Computed values

## Ba2Mg3AlSn4 [P-4m2]
r2SCAN results
Ba-5d N(EF) per eV per Ba atom: 0.14
Al-3p N(EF) per eV per Al atom: 0.18
Sn-5s N(EF) per eV per Sn atom: 0.043
Sn-5p N(EF) per eV per Sn atom: 0.20

## CrMn2CuN [P-4m2]
r2SCAN results
Cr-3d N(EF) per eV per Cr atom: 0.50
Mn-3d N(EF) per eV per Mn atom: 0.35
Cu-3d N(EF) per eV per Cu atom: 0.090
N-2p N(EF) per eV per N atom: 0.044

## Sr2Ru5B4 [Fmmm]
r2SCAN results
Sr-4d N(EF) per eV per Sr atom: 0.22
Ru-4d N(EF) per eV per Ru atom: 0.90
B-2p N(EF) per eV per B atom: 0.20

## W2Ni3Ir4 [C2/m]
r2SCAN results
W-5d N(EF) per eV per W atom: 0.56
Ni-3d N(EF) per eV per Ni atom: 1.11
Ir-5d N(EF) per eV per Ir atom: 0.78